DFT results

the SiH(OH)-Si + H2O2 reaction (aqueous Si-Si oxidation, Si(100) modeled as an edge of the H-terminated Si10 cage) (3 further explicit waters, etchant at 1 mol/L, multistep oxidation) was studied in B3LYP-D4/C-PCM (remark: this method missed its lab check), where its free energy rise between the two structures that determine the ωB97M-V barrier (25 °C) equals 80.9 kJ/mol.
Within transition-state theory on r²SCAN+rVV10 (no better than guessing on published processes), the initial uptake of tricarbonyl(trimethylenemethane)ruthenium after the inhibitor benzenethiol (100 Pa; a layer with a one-molecule gap in each cell wherever it stays) on bare TiN(100) versus amorphous SiO2 with 4.1 OH per nm² (precursor at 10 Pa) (remark: this method missed its lab check on sticking probabilities; first steps on ideal surfaces, not a film's selectivity; one patch of a glass that a learned potential made; the limits are for a further step that takes 1 s or no time; the reference surface relaxed to a lower form; the slab has a lower form; this approach missed its lab check on selectivity; uptake on TiN(100) is rough) is found to have a lower bound of log10 of the TiN(100)-to-SiO2 uptake-rate ratio at 250 °C of -4.0, a lower bound of log10 of the TiN(100)-to-SiO2 uptake-rate ratio at 350 °C of -3.9, a log10 of the TiN(100)/SiO2 uptake rate ratio, upper limit, at 250 °C of -2.5 and a log10 of the TiN(100)/SiO2 uptake rate ratio, upper limit, at 350 °C of -0.7.
Within r²SCAN+rVV10//rev-vdW-DF2, the H-elimination step cyclo[CH2CH2CH2CH2CH2CH2]* → cyclo[CH2CH2CH2CH2CH2CH]* + H* on an Ir(111) slab (remark: the same calculation in rev-vdW-DF2 missed its lab check) is found to have a forward activation barrier from the adsorbed reactant of 0.58 eV and an apparent activation energy relative to the gas-phase reactant of -0.33 eV.
Bis(ethylcyclopentadienyl)ruthenium adsorbed on a full inhibitor layer of 3-hexyne (bound by hexyne → C6H9* + ½ H2; 3.3 per nm²) on bare Mo(110) (1.54 nm² cell) was studied in optB88-vdW//r²SCAN+rVV10 (remark: not checked against measurements), where its adsorption energy of the intact molecule, negative when bound equals -0.98 eV.
gaseous SeCl(NHMe) (name: chloro(methylamido)selenium) was studied in ωB97M-V without VV10//ωB97X-D3(BJ), where its permanent electric dipole moment equals 2.33 D.
the appearance of O⁺ from gaseous ClCO under electron impact (co-products: CCl + 2 e⁻) was studied in ωB97M-V//ωB97X-D3(BJ) (remark: not checked against measurements; unsure, as CCSD(T) disagrees), where its thermochemical onset at 0 K equals 21.02 eV.
Within r²SCAN+rVV10, a single Ir adatom at a B step (with a triangular microfacet) of Cu(111) (remark: this method missed its lab check on barriers; the adatom is metastable, as it's lower once it enters or rearranges the surface) is found to have a diffusion barrier for hops on the terrace above the step of 0.082 eV, a migration barrier along the step bottom, by hopping of 0.537 eV, a barrier for adatom descent by rolling over the step edge, from the upper-edge site of 0.897 eV, an Ehrlich-Schwoebel (ES) barrier, hopping mechanism, as descent saddle minus terrace saddle of 0.815 eV, a descent saddle-point energy for the exchange mechanism, relative to the upper-edge adsorption site of 0.042 eV and an Ehrlich–Schwöbel barrier via atomic exchange (saddle-point energy at the step minus that on the terrace) of -0.041 eV.
Within HSE06-D3(BJ) on r²SCAN+rVV10 geometries, a parallel bilayer of CdI2-type ZnCl2 on H-MoTe2 midway between AbA BcA and AbA CaB stacking (sites lettered from the bottom, anions in capitals, strained to a common lattice) (remark: not checked against measurements) is found to have an electrostatic potential jump from the vacuum below to the vacuum above of 115.4 mV.